Simulation summary

Within GGA-PBEsol, CuYTe2 [I-42d] is found to have a C44 of 5.91 GPa.
KGaS3 [Cmc21] was studied in PET-OMAD-S (machine-learned potential), where its lowest Γ-point phonon frequency excluding acoustic modes (imaginary reported as negative) equals -25.28 1/cm.
CsRb2Na3Sb2 [R-3m] was studied in GGA-PBEsol (remark: doubtful), where its directional harmonic mean hole mass ⟨1/mh*⟩⁻¹ equals 0.972 m₀.
Ga6PN3Sb2 [Cm] was studied in GGA-PBEsol (remark: doubtful: the cell and its end members may not have kept one structure), where its energy of mixing ΔE_mix (reference states: Ga3P2Sb and Ga3N2Sb, both in space group Cm) equals 143.6 meV per atom.
Within vdW-DF2, Ga2AlInAs3Sb [Cm] (-1% isotropic strain within the (100) plane) is found to have a V/N of 28.5 Å^3/atom.
Within r2SCAN+SOC, In2Ga3P3Sb2 [R3m] is found to have an E_f of -0.27 eV atom⁻¹.
Within LDA, Hf3TiZn4 [Im-3m] (remark: doubtful: it includes the strain energy of another functional's geometry) is found to have an energy of mixing ΔE_mix (reference states: TiZn and HfZn, both in space group P4/mmm) of 13.98 meV per atom.
Within mBEEF, Cd4Sn2SeTe5 [P3m1] is found to have a mean density of states in a window of roughly ±0.4 eV centred on EF of 0.178 states/eV per atom.
Within GGA-PBEsol, LaCoGa3 [I4mm] is found to have a mean density of states in a window of roughly ±0.2 eV centred on EF of 0.802 states/eV per atom, a modulus of rigidity (Hill average) of 35.20 GPa, an aggregate Young's modulus Y (VRH) of 93.71 GPa, a C11 of 139.4 GPa, a C12 of 46.44 GPa and a C13 of 83.26 GPa.
Within vdW-DF3-opt1, Zr5MoSi4 [P4/m] is found to have a theoretical band gap of 0.00 eV.
YNiCuZn [R3m] was studied in GGA-PBEsol, where its E_f equals -0.31 eV atom⁻¹.
AlB6N4P3 [R3m] (+1.5% isotropic strain within the (0001) plane) was studied in r²SCAN, where its unit cell dimension a equals 2.991 Å, its c equals 50.64 Å, its calculated density equals 3.058 g/cc, its avg. NN distance rNN equals 1.682 Å, its smallest first-neighbour distance of boron equals 1.524 Å and its longest B bond length in the first coordination shell equals 1.951 Å.